DFT results

Task: estimate the DFT (LDA) result for trigonal Si3C in P-3m1.
Answer: average DOS within approximately ±0.4 eV of the Fermi level 0.221 states/eV per atom

Q: What does DFT-PBEsol give for Zr2BTe in P63/mmc?
A: The length of lattice vector a is 3.607 Å, the unit cell dimension c is 13.28 Å, the mass density is 7.122 g/cm³, the avg. NN distance rNN is 2.556 Å and the shortest interatomic contact is 2.429 Å.

Task: estimate the r2SCAN+rVV10 result for Nb substituting for Ta (Nb_Ta) in tetragonal Na3TaS4 (sodium tetrathiotantalate) in I-42m (site fraction 1/5) (remark: doubtful: it includes the strain energy of another functional's geometry).
Answer: substitutional energy 0.22 eV

Task: estimate the DFT-HSE06 result for neutral interstitial Ti (Ti_i) in cubic magnesium titanium hydride Mg7TiH16 in Fm-3m (24-site supercell) (remark: doubtful).
Answer: spin polarisation near the Fermi level -58.60 %